Relaxed structures from a DFT study of interstitial N at the Si core of the Frank partial of vacancy type in SiC (P63mc)

They can include metastable forms and reference structures, such as a clean host or a free molecule. Learned potentials proposed many of the starting structures, and made any amorphous part.

The defect in the perfect supercell (C384NSi384, charge -1), relaxed in r2SCAN:
769
Lattice="15.992 -20.1532 0 15.992 20.1532 0 0 0 12.3107" pbc="T T T"
Si 17.772 -17.617 0.012
C 10.659 -13.223 -0.001
Si 14.214 -12.585 -0.001
Si 19.547 -12.589 -0.001
C 8.884 -10.703 -0.001
C 14.214 -10.691 -0.001
C 19.547 -10.693 -0.001
Si 10.66 -10.074 -0.001
Si 15.992 -10.071 -0.001
Si 21.324 -10.074 -0.001
C 10.662 -8.187 -0.001
C 15.992 -8.182 -0.001
C 21.324 -8.185 -0.001
Si 12.438 -7.554 -0.001
Si 17.77 -7.554 0
Si 23.101 -7.557 0
C 12.439 -5.661 -0.001
C 17.77 -5.66 0
C 23.101 -5.662 0
Si 5.34 -5.051 0.002
Si 10.662 -5.039 -0.001
Si 15.992 -5.037 0
Si 21.325 -5.039 0
Si 26.657 -5.039 -0.001
C 10.663 -3.151 -0.001
C 21.323 -3.15 0
C 26.654 -3.151 -0.001
C 15.992 -3.15 0
Si 3.548 -2.535 0.023
Si 8.884 -2.521 -0.001
Si 14.215 -2.52 0
Si 19.547 -2.52 0
Si 24.879 -2.52 -0.001
C 8.887 -0.625 -0.001
C 14.215 -0.626 0
C 19.545 -0.626 0
C 24.873 -0.625 -0.001
Si 10.66 -0.003 -0.001
Si 15.991 -0.004 0
Si 21.322 -0.003 0
Si 26.652 0 -0.001
C 5.34 1.9 0
C 10.662 1.886 -0.001
C 15.991 1.884 0
C 21.322 1.885 0
C 26.65 1.89 -0.001
Si 12.437 2.515 -0.001
Si 17.768 2.514 0
Si 23.099 2.516 0
C 12.438 4.41 -0.001
C 17.768 4.407 -0.001
C 23.099 4.41 0
Si 5.335 5.047 -0.001
Si 10.66 5.034 -0.001
Si 15.991 5.03 -0.001
Si 21.323 5.031 -0.001
Si 26.653 5.04 -0.001
C 10.661 6.923 -0.001
C 15.991 6.916 -0.001
C 21.323 6.918 -0.001
Si 14.213 7.548 -0.001
Si 8.884 7.557 -0.001
Si 24.875 7.556 -0.001
C 14.213 9.439 -0.001
C 8.884 9.452 -0.001
Si 10.661 10.072 -0.001
C 10.662 11.961 -0.001
Si 12.44 12.589 -0.001
C 12.44 14.485 -0.001
Si 14.228 17.63 0.006
Si 15.091 -17.59 1.538
C 15.095 -15.701 1.538
Si 13.322 -15.099 1.538
Si 18.662 -15.105 1.538
C 13.322 -13.212 1.538
C 18.659 -13.213 1.538
Si 11.547 -12.589 1.538
Si 16.881 -12.586 1.538
C 11.548 -10.695 1.538
C 16.881 -10.691 1.538
C 22.212 -10.697 1.538
Si 13.325 -10.071 1.538
Si 18.658 -10.072 1.538
C 7.998 -8.195 1.538
C 13.326 -8.183 1.538
C 18.658 -8.183 1.538
C 23.989 -8.188 1.538
Si 9.773 -7.557 1.538
Si 15.103 -7.554 1.538
Si 20.436 -7.555 1.538
Si 25.767 -7.559 1.538
C 9.776 -5.664 1.538
C 15.104 -5.66 1.538
C 20.435 -5.661 1.538
C 25.767 -5.664 1.538
Si 7.998 -5.042 1.538
Si 13.326 -5.038 1.538
Si 18.659 -5.038 1.538
Si 23.991 -5.039 1.538
C 2.781 -3.36 1.539
C 8.001 -3.154 1.538
C 18.658 -3.15 1.538
C 23.989 -3.151 1.538
C 29.318 -3.152 1.538
C 13.327 -3.15 1.538
Si 6.219 -2.521 1.538
Si 11.549 -2.52 1.538
Si 16.881 -2.52 1.538
Si 22.213 -2.52 1.538
Si 27.546 -2.518 1.538
N 1.495 -1.343 1.538
C 6.227 -0.624 1.538
C 11.55 -0.626 1.538
C 16.88 -0.626 1.538
C 22.21 -0.626 1.538
C 27.536 -0.622 1.538
C 0.741 -0.131 1.538
Si 2.637 -0.017 1.538
Si 7.995 -0.001 1.538
Si 13.325 -0.003 1.538
Si 18.657 -0.004 1.538
Si 23.988 -0.002 1.538
Si 29.318 0.001 1.538
C 2.706 1.94 1.538
C 7.999 1.89 1.538
C 13.326 1.885 1.538
C 18.657 1.884 1.538
C 23.987 1.886 1.538
C 29.313 1.898 1.538
Si 4.452 2.545 1.538
Si 9.772 2.517 1.538
Si 15.102 2.514 1.538
Si 20.434 2.514 1.538
Si 25.765 2.519 1.538
C 4.458 4.442 1.538
C 9.774 4.413 1.538
C 15.103 4.408 1.538
C 20.434 4.408 1.538
C 25.764 4.414 1.538
Si 7.996 5.039 1.538
Si 13.325 5.031 1.538
Si 18.657 5.029 1.538
Si 23.988 5.035 1.538
C 7.997 6.929 1.538
C 13.325 6.918 1.538
C 18.657 6.915 1.538
C 23.988 6.922 1.538
Si 16.88 7.545 1.538
Si 22.212 7.549 1.538
Si 6.219 7.561 1.538
Si 11.548 7.552 1.538
C 11.547 9.445 1.538
C 16.881 9.436 1.538
C 22.213 9.441 1.538
Si 7.997 10.076 1.538
Si 13.324 10.065 1.538
Si 18.66 10.056 1.538
Si 23.988 10.071 1.538
C 13.323 11.95 1.538
C 18.665 11.938 1.538
Si 20.459 12.549 1.538
Si 15.102 12.569 1.538
C 20.488 14.412 1.538
C 15.099 14.454 1.538
Si 18.719 14.988 1.538
Si 13.331 15.109 1.538
Si 16.968 17.283 1.538
Si 15.923 -20.021 3.119
C 15.953 -18.154 3.114
Si 17.772 -17.617 3.065
C 17.768 -15.715 3.078
Si 15.99 -15.099 3.082
C 10.659 -13.223 3.078
C 15.991 -13.209 3.079
C 21.325 -13.216 3.08
Si 14.214 -12.585 3.078
Si 19.547 -12.589 3.078
C 8.884 -10.703 3.078
C 14.214 -10.691 3.077
C 19.547 -10.693 3.078
Si 10.66 -10.074 3.078
Si 15.992 -10.071 3.077
Si 21.324 -10.074 3.078
C 10.662 -8.187 3.078
C 15.992 -8.182 3.077
C 21.324 -8.185 3.077
Si 7.111 -7.565 3.079
Si 12.438 -7.555 3.078
Si 17.77 -7.554 3.077
Si 23.101 -7.557 3.077
C 7.118 -5.672 3.081
C 12.439 -5.661 3.078
C 17.77 -5.66 3.077
C 23.101 -5.662 3.077
Si 5.34 -5.051 3.075
Si 10.662 -5.039 3.078
Si 15.992 -5.037 3.077
Si 21.325 -5.039 3.077
Si 26.657 -5.039 3.077
C 5.342 -3.162 3.079
C 10.663 -3.151 3.078
C 21.323 -3.15 3.077
C 26.654 -3.151 3.078
C 15.992 -3.15 3.077
Si 3.548 -2.535 3.054
Si 8.884 -2.521 3.078
Si 14.215 -2.52 3.077
Si 19.547 -2.52 3.077
Si 24.879 -2.52 3.078
C 3.584 -0.62 3.083
C 8.887 -0.625 3.078
C 14.215 -0.626 3.077
C 19.545 -0.626 3.077
C 24.873 -0.625 3.078
C 30.181 -0.62 3.094
Si 5.334 0.006 3.079
Si 10.66 -0.003 3.078
Si 15.991 -0.004 3.077
Si 21.322 -0.003 3.077
Si 26.652 0 3.078
C 5.34 1.9 3.077
C 10.662 1.886 3.078
C 15.991 1.884 3.077
C 21.322 1.885 3.077
C 26.65 1.89 3.078
Si 7.109 2.522 3.078
Si 12.437 2.515 3.078
Si 17.768 2.514 3.077
Si 23.099 2.516 3.077
Si 28.429 2.525 3.079
C 7.112 4.419 3.079
C 12.438 4.41 3.078
C 17.768 4.407 3.077
C 23.099 4.41 3.077
C 28.428 4.424 3.079
Si 5.335 5.047 3.078
Si 10.66 5.034 3.078
Si 15.991 5.03 3.078
Si 21.323 5.031 3.077
Si 26.653 5.04 3.078
C 10.661 6.923 3.078
C 15.991 6.916 3.078
C 21.323 6.918 3.078
Si 14.213 7.548 3.078
Si 19.546 7.546 3.078
Si 8.884 7.557 3.078
Si 24.875 7.556 3.078
C 14.213 9.439 3.078
C 19.548 9.436 3.079
C 8.884 9.452 3.078
Si 10.661 10.072 3.078
Si 15.991 10.058 3.078
Si 21.327 10.058 3.082
C 15.99 11.94 3.08
C 21.332 11.938 3.086
C 10.662 11.961 3.078
Si 12.44 12.589 3.078
Si 17.771 12.562 3.083
C 17.772 14.441 3.081
C 12.44 14.485 3.078
Si 15.982 15.054 3.093
C 15.974 16.922 3.085
Si 14.228 17.63 3.071
Si 15.085 -17.581 4.637
C 15.091 -15.696 4.632
Si 13.319 -15.097 4.621
Si 18.656 -15.107 4.615
C 13.321 -13.211 4.617
C 18.658 -13.216 4.618
Si 11.546 -12.589 4.616
Si 16.882 -12.585 4.617
C 11.548 -10.695 4.616
C 16.881 -10.691 4.617
C 22.213 -10.697 4.617
Si 7.997 -10.081 4.618
Si 13.326 -10.072 4.616
Si 18.659 -10.072 4.617
C 7.999 -8.193 4.619
C 13.327 -8.184 4.617
C 18.659 -8.183 4.616
C 23.989 -8.188 4.616
Si 9.773 -7.557 4.617
Si 15.103 -7.553 4.616
Si 20.436 -7.555 4.616
Si 25.767 -7.558 4.616
C 9.776 -5.664 4.618
C 15.104 -5.66 4.616
C 20.435 -5.661 4.616
C 25.766 -5.664 4.616
Si 7.998 -5.04 4.617
Si 13.326 -5.038 4.616
Si 18.659 -5.038 4.616
Si 23.991 -5.039 4.616
C 2.659 -3.156 4.606
C 8 -3.152 4.618
C 18.658 -3.15 4.616
C 23.989 -3.151 4.616
C 29.321 -3.154 4.614
C 13.327 -3.15 4.617
Si 6.218 -2.521 4.612
Si 11.549 -2.52 4.617
Si 16.881 -2.52 4.616
Si 22.213 -2.52 4.616
Si 27.546 -2.519 4.617
C 0.872 -0.612 4.59
C 6.227 -0.625 4.619
C 11.55 -0.626 4.617
C 16.88 -0.626 4.616
C 22.209 -0.626 4.616
C 27.528 -0.623 4.622
Si 2.664 -0.002 4.591
Si 7.996 -0.002 4.618
Si 13.325 -0.003 4.616
Si 18.657 -0.004 4.616
Si 23.987 -0.002 4.616
Si 29.304 0.003 4.623
C 2.66 1.894 4.61
C 7.999 1.888 4.617
C 13.326 1.885 4.617
C 18.657 1.884 4.616
C 23.985 1.886 4.616
C 29.309 1.9 4.623
Si 4.438 2.52 4.61
Si 9.771 2.517 4.617
Si 15.102 2.514 4.616
Si 20.433 2.514 4.616
Si 25.763 2.519 4.616
C 4.442 4.42 4.614
C 9.774 4.413 4.617
C 15.102 4.408 4.617
C 20.433 4.408 4.616
C 25.763 4.414 4.616
Si 7.996 5.038 4.617
Si 13.325 5.032 4.617
Si 18.657 5.03 4.616
Si 23.988 5.035 4.616
C 7.997 6.928 4.617
C 13.325 6.919 4.617
C 18.657 6.916 4.617
C 23.988 6.922 4.617
Si 16.88 7.547 4.617
Si 22.212 7.549 4.618
Si 6.22 7.561 4.618
Si 11.548 7.552 4.617
C 11.548 9.446 4.617
C 16.881 9.438 4.617
C 22.214 9.44 4.62
Si 7.997 10.077 4.617
Si 13.325 10.066 4.616
Si 18.66 10.061 4.619
C 18.662 11.943 4.621
C 13.323 11.952 4.617
Si 15.102 12.573 4.623
Si 20.436 12.585 4.615
C 15.097 14.457 4.63
C 20.436 14.48 4.614
Si 13.329 15.11 4.618
Si 18.655 15.106 4.609
Si 16.876 17.637 4.582
Si 15.989 -20.149 6.146
Si 3.545 -2.519 6.147
C 15.994 17.004 6.146
C 15.984 -18.253 6.155
Si 17.766 -17.631 6.15
C 17.765 -15.73 6.154
Si 15.99 -15.097 6.161
C 10.659 -13.224 6.155
C 15.994 -13.209 6.158
C 21.323 -13.223 6.155
Si 14.215 -12.587 6.155
Si 19.546 -12.591 6.155
C 8.885 -10.703 6.156
C 14.215 -10.692 6.155
C 19.547 -10.695 6.155
Si 10.661 -10.075 6.156
Si 15.993 -10.07 6.155
Si 21.324 -10.074 6.155
C 10.662 -8.187 6.156
C 15.992 -8.182 6.155
C 21.324 -8.185 6.155
Si 7.107 -7.559 6.155
Si 12.438 -7.554 6.155
Si 17.77 -7.554 6.155
Si 23.101 -7.557 6.155
C 7.107 -5.665 6.155
C 12.439 -5.661 6.156
C 17.77 -5.66 6.155
C 23.101 -5.662 6.155
Si 5.328 -5.04 6.153
Si 10.661 -5.038 6.156
Si 15.993 -5.037 6.155
Si 21.324 -5.038 6.155
Si 26.656 -5.04 6.155
C 5.327 -3.152 6.152
C 10.662 -3.15 6.156
C 21.323 -3.15 6.155
C 26.654 -3.151 6.155
C 15.993 -3.15 6.155
Si 8.883 -2.52 6.156
Si 14.215 -2.52 6.155
Si 19.547 -2.52 6.155
Si 24.878 -2.52 6.155
C 3.543 -0.624 6.151
C 8.887 -0.625 6.157
C 14.216 -0.626 6.155
C 19.545 -0.626 6.155
C 24.87 -0.625 6.157
C 30.201 -0.622 6.156
Si 5.323 -0.004 6.151
Si 10.66 -0.003 6.156
Si 15.992 -0.004 6.155
Si 21.321 -0.003 6.155
Si 26.647 0 6.158
C 5.327 1.889 6.154
C 10.662 1.886 6.156
C 15.992 1.884 6.155
C 21.321 1.884 6.155
C 26.646 1.89 6.157
Si 7.103 2.517 6.154
Si 12.437 2.515 6.155
Si 17.768 2.514 6.155
Si 23.098 2.516 6.155
Si 28.423 2.525 6.157
C 7.106 4.414 6.155
C 12.438 4.41 6.155
C 17.768 4.407 6.155
C 23.098 4.41 6.155
C 28.424 4.422 6.157
Si 5.328 5.038 6.154
Si 10.66 5.034 6.156
Si 15.991 5.03 6.155
Si 21.322 5.031 6.155
Si 26.65 5.04 6.156
C 10.661 6.923 6.156
C 15.991 6.917 6.155
C 21.322 6.918 6.156
Si 19.546 7.548 6.156
Si 8.884 7.556 6.155
Si 14.214 7.55 6.155
Si 24.876 7.557 6.156
C 14.215 9.444 6.155
C 19.548 9.44 6.157
C 8.885 9.452 6.155
Si 10.662 10.073 6.155
Si 15.994 10.065 6.157
Si 21.324 10.069 6.156
C 15.995 11.949 6.158
C 10.662 11.962 6.155
C 21.324 11.957 6.156
Si 12.439 12.592 6.155
Si 17.771 12.588 6.155
C 12.438 14.486 6.156
C 17.77 14.482 6.154
Si 15.994 15.113 6.154
Si 14.218 17.634 6.152
Si 15.103 -17.627 7.694
C 15.1 -15.728 7.694
Si 13.324 -15.109 7.694
Si 18.655 -15.112 7.694
C 13.326 -13.219 7.694
C 18.658 -13.22 7.694
Si 11.549 -12.592 7.694
Si 16.883 -12.583 7.694
C 11.55 -10.697 7.694
C 16.883 -10.689 7.694
C 22.212 -10.699 7.694
Si 7.996 -10.079 7.694
Si 13.327 -10.072 7.694
Si 18.659 -10.071 7.694
C 7.997 -8.191 7.694
C 13.327 -8.184 7.694
C 18.659 -8.183 7.694
C 23.989 -8.188 7.694
Si 9.772 -7.556 7.694
Si 15.104 -7.553 7.694
Si 20.436 -7.555 7.694
Si 25.766 -7.559 7.694
C 9.773 -5.662 7.694
C 15.104 -5.66 7.694
C 20.435 -5.66 7.694
C 25.765 -5.664 7.694
Si 7.993 -5.039 7.694
Si 13.327 -5.037 7.694
Si 18.659 -5.038 7.694
Si 23.99 -5.039 7.694
C 2.662 -3.152 7.694
C 7.993 -3.151 7.694
C 23.988 -3.151 7.694
C 29.32 -3.152 7.694
C 13.328 -3.15 7.694
C 18.658 -3.15 7.694
Si 6.211 -2.52 7.694
Si 11.55 -2.519 7.694
Si 16.881 -2.52 7.694
Si 22.212 -2.52 7.694
Si 27.545 -2.519 7.694
C 0.881 -0.62 7.694
C 6.213 -0.625 7.694
C 11.552 -0.626 7.694
C 16.88 -0.626 7.694
C 22.207 -0.626 7.694
C 27.538 -0.623 7.694
Si 2.661 -0.001 7.694
Si 7.99 -0.003 7.694
Si 13.326 -0.003 7.694
Si 18.657 -0.004 7.694
Si 23.983 -0.002 7.694
Si 29.318 0.003 7.694
C 2.66 1.892 7.694
C 7.993 1.887 7.694
C 13.327 1.885 7.694
C 18.656 1.884 7.694
C 23.983 1.887 7.694
C 29.314 1.895 7.694
Si 4.437 2.518 7.694
Si 9.769 2.516 7.694
Si 15.102 2.514 7.694
Si 20.433 2.514 7.694
Si 25.759 2.52 7.694
C 4.44 4.417 7.694
C 9.771 4.412 7.694
C 15.103 4.408 7.694
C 20.433 4.407 7.694
C 25.76 4.415 7.694
Si 7.993 5.036 7.694
Si 13.325 5.032 7.694
Si 18.657 5.03 7.694
Si 23.986 5.036 7.694
C 7.996 6.926 7.694
C 13.326 6.92 7.694
C 18.657 6.916 7.694
C 23.986 6.924 7.694
Si 16.881 7.548 7.694
Si 6.219 7.558 7.694
Si 11.549 7.554 7.694
Si 22.211 7.552 7.694
C 11.55 9.449 7.694
C 16.883 9.439 7.694
C 22.212 9.446 7.694
Si 7.997 10.076 7.694
Si 13.328 10.071 7.694
Si 18.659 10.068 7.694
C 13.328 11.959 7.694
C 18.659 11.955 7.694
Si 15.107 12.59 7.694
Si 20.435 12.592 7.694
C 15.106 14.486 7.694
C 20.434 14.486 7.694
Si 13.33 15.113 7.694
Si 18.656 15.113 7.694
Si 16.877 17.635 7.694
Si 15.989 -20.149 9.241
C 15.984 -18.253 9.232
Si 17.766 -17.631 9.237
C 17.765 -15.73 9.233
Si 15.99 -15.097 9.227
C 10.659 -13.224 9.232
C 15.994 -13.209 9.229
C 21.323 -13.223 9.232
Si 14.215 -12.586 9.232
Si 19.546 -12.591 9.232
C 8.885 -10.703 9.232
C 14.215 -10.692 9.232
C 19.547 -10.695 9.232
Si 10.661 -10.075 9.232
Si 15.993 -10.07 9.232
Si 21.324 -10.074 9.232
C 10.662 -8.187 9.232
C 15.992 -8.182 9.233
C 21.324 -8.185 9.232
Si 7.107 -7.559 9.232
Si 12.438 -7.554 9.232
Si 17.77 -7.554 9.233
Si 23.101 -7.557 9.233
C 7.107 -5.665 9.233
C 12.439 -5.661 9.232
C 17.77 -5.66 9.233
C 23.101 -5.662 9.233
Si 5.328 -5.04 9.235
Si 10.661 -5.038 9.232
Si 15.993 -5.037 9.233
Si 21.324 -5.038 9.233
Si 26.656 -5.04 9.232
C 5.327 -3.152 9.235
C 10.662 -3.15 9.232
C 21.323 -3.15 9.233
C 26.654 -3.151 9.232
C 15.993 -3.15 9.233
Si 3.545 -2.519 9.241
Si 8.883 -2.52 9.232
Si 14.215 -2.52 9.233
Si 19.547 -2.52 9.233
Si 24.878 -2.52 9.232
C 3.543 -0.624 9.237
C 8.887 -0.625 9.23
C 14.216 -0.626 9.233
C 19.545 -0.626 9.233
C 24.87 -0.625 9.231
C 30.201 -0.622 9.232
Si 5.323 -0.004 9.237
Si 10.66 -0.003 9.231
Si 15.992 -0.004 9.233
Si 21.321 -0.003 9.233
Si 26.647 0 9.23
C 5.327 1.889 9.234
C 10.662 1.886 9.232
C 15.992 1.884 9.233
C 21.321 1.884 9.233
C 26.646 1.89 9.23
Si 7.103 2.517 9.234
Si 12.437 2.515 9.232
Si 17.768 2.514 9.233
Si 23.098 2.516 9.233
Si 28.423 2.525 9.23
C 7.106 4.414 9.233
C 12.438 4.41 9.232
C 17.768 4.407 9.232
C 23.098 4.41 9.233
C 28.424 4.422 9.23
Si 5.328 5.038 9.234
Si 10.66 5.034 9.232
Si 15.991 5.03 9.232
Si 21.322 5.031 9.232
Si 26.65 5.04 9.232
C 10.661 6.923 9.232
C 15.991 6.917 9.232
C 21.322 6.918 9.232
Si 19.546 7.548 9.232
Si 8.884 7.556 9.232
Si 14.214 7.55 9.232
Si 24.876 7.557 9.232
C 14.215 9.444 9.232
C 19.548 9.44 9.231
C 8.885 9.452 9.232
Si 10.662 10.073 9.232
Si 15.994 10.065 9.231
Si 21.324 10.069 9.232
C 15.995 11.949 9.229
C 10.662 11.962 9.232
C 21.324 11.957 9.232
Si 12.439 12.592 9.232
Si 17.771 12.588 9.233
C 12.438 14.486 9.232
C 17.77 14.482 9.234
Si 15.994 15.113 9.234
C 15.994 17.004 9.242
Si 14.218 17.634 9.235
Si 15.085 -17.58 10.75
C 15.091 -15.696 10.755
Si 13.319 -15.097 10.767
Si 18.656 -15.107 10.773
C 13.321 -13.211 10.771
C 18.658 -13.216 10.77
Si 11.546 -12.589 10.771
Si 16.882 -12.585 10.771
C 11.548 -10.695 10.771
C 16.881 -10.691 10.771
C 22.213 -10.697 10.77
Si 7.997 -10.081 10.77
Si 13.326 -10.072 10.771
Si 18.659 -10.072 10.771
C 7.999 -8.193 10.769
C 13.327 -8.184 10.771
C 18.659 -8.183 10.771
C 23.989 -8.188 10.771
Si 9.773 -7.557 10.77
Si 15.103 -7.553 10.771
Si 20.436 -7.555 10.771
Si 25.767 -7.558 10.771
C 9.776 -5.664 10.77
C 15.104 -5.66 10.771
C 20.435 -5.661 10.771
C 25.766 -5.664 10.771
Si 7.998 -5.04 10.77
Si 13.326 -5.038 10.771
Si 18.659 -5.038 10.771
Si 23.991 -5.039 10.771
C 2.659 -3.156 10.782
C 8 -3.152 10.77
C 18.658 -3.15 10.772
C 23.989 -3.151 10.771
C 29.321 -3.154 10.773
C 13.327 -3.15 10.771
Si 6.218 -2.521 10.775
Si 11.549 -2.52 10.771
Si 16.881 -2.52 10.771
Si 22.213 -2.52 10.771
Si 27.546 -2.519 10.771
C 0.872 -0.612 10.797
C 6.227 -0.625 10.769
C 11.55 -0.626 10.771
C 16.88 -0.626 10.772
C 22.209 -0.626 10.771
C 27.528 -0.623 10.765
Si 2.664 -0.002 10.797
Si 7.996 -0.002 10.77
Si 13.325 -0.003 10.771
Si 18.657 -0.004 10.772
Si 23.987 -0.002 10.771
Si 29.304 0.003 10.764
C 2.66 1.894 10.777
C 7.999 1.888 10.77
C 13.326 1.885 10.771
C 18.657 1.884 10.771
C 23.985 1.886 10.771
C 29.309 1.9 10.765
Si 4.438 2.52 10.778
Si 9.771 2.517 10.77
Si 15.102 2.514 10.771
Si 20.433 2.514 10.772
Si 25.763 2.519 10.771
C 4.442 4.42 10.773
C 9.774 4.413 10.77
C 15.102 4.408 10.771
C 20.433 4.408 10.771
C 25.763 4.414 10.771
Si 7.996 5.038 10.771
Si 13.325 5.032 10.771
Si 18.657 5.03 10.771
Si 23.988 5.035 10.771
C 7.997 6.928 10.77
C 13.325 6.919 10.771
C 18.657 6.916 10.771
C 23.988 6.922 10.771
Si 16.88 7.547 10.771
Si 22.212 7.549 10.77
Si 6.22 7.561 10.77
Si 11.548 7.552 10.771
C 11.548 9.446 10.771
C 16.881 9.438 10.77
C 22.214 9.44 10.767
Si 7.997 10.077 10.771
Si 13.325 10.066 10.771
Si 18.66 10.061 10.769
C 18.662 11.943 10.766
C 13.323 11.952 10.771
Si 15.102 12.573 10.765
Si 20.436 12.585 10.772
C 15.097 14.457 10.757
C 20.436 14.48 10.774
Si 13.329 15.11 10.77
Si 18.655 15.106 10.779
Si 16.876 17.637 10.806
Si 15.923 -20.021 12.268
C 15.953 -18.154 12.274
C 17.768 -15.715 12.309
Si 15.99 -15.099 12.305
C 15.991 -13.209 12.309
C 21.325 -13.216 12.307
Si 7.111 -7.565 12.308
C 7.118 -5.672 12.307
C 5.342 -3.162 12.309
C 3.584 -0.62 12.304
C 30.181 -0.62 12.293
Si 5.334 0.006 12.309
Si 7.109 2.522 12.309
Si 28.429 2.525 12.308
C 7.112 4.419 12.309
C 28.428 4.424 12.309
Si 19.546 7.546 12.309
C 19.548 9.436 12.308
Si 15.991 10.058 12.309
Si 21.327 10.058 12.305
C 15.99 11.94 12.308
C 21.332 11.938 12.301
Si 17.771 12.562 12.305
C 17.772 14.441 12.306
Si 15.982 15.054 12.295
C 15.974 16.922 12.303
